orthorhombic In$_3$Ga$_2$As$_3$Sb$_2$ [Imm2], under uniaxial strain of +1.5% in the [010] direction by r²SCAN => strain energy 1.540 meV atom⁻¹, stress along the uniaxial loading direction (positive for tension) 1.169 GPa
Pb3CdS2Se2 [R3m], -0.75% biaxial strain in the (11-20) plane by GW (G₀W₀@r2SCAN) => theoretical minimum vertical band gap 1.005 eV
hexagonal InAl$_3$Se$_4$ [P6$_3$mc] by PBEsol+D3(BJ) => electron band mass 0.43 m₀
orthorhombic WTi$_3$O$_8$ [Immm], under biaxial strain of +1.2% in the (001) plane by r²SCAN => first-shell W bond distance (max.) 1.993 angstrom, ε$_⊥$ (normal to the (001) plane) -0.605 %